We ran r2SCAN on an O vacancy with added NH near the interface of Al2O3 on cation-terminated In0.5Ga0.5As(001) (0.1 Å into the In0.5Ga0.5As from interface 1, the upper cation-terminated (001) face of In0.5Ga0.5As against Al2O3) (remark: one site in one model; shallow levels aren't counted; includes a wider rearrangement of the stack) and found that its stable charge from the valence band maximum to the conduction band minimum of In0.5Ga0.5As is 0.00 e.